We ran r²SCAN on an O atom (bonded to 3 Ga; 3.37 Å from the defect) at an O vacancy holding one H (charge +1; as H on metal; the missing O was bonded to 2 Ga and 1 Zn; nearest metals Ga at 1.6 Å, Zn at 2.3 Å, Ga at 2.8 Å, Ga at 2.8 Å and Ga at 3.2 Å) in non-crystalline Ga-Zn oxide of metal composition Ga:Zn = 5:1 (remark: such values missed their lab check; a learned potential made the glass) and found that its ¹⁷O C_Q is 4.32 MHz and its quadrupole asymmetry parameter η is 0.84.
When an O atom (bonded to 2 In, 1 Ga and 1 Zn at 1.84 to 2.48 Å) in amorphous mixed oxide of indium, gallium and zinc in the atomic proportions 2:3:1 (pristine, quenched model 7) is calculated with LAK on r2SCAN geometries (remark: such values missed their lab check; a learned potential made the glass), the ¹⁷O C_Q is -1.90 MHz.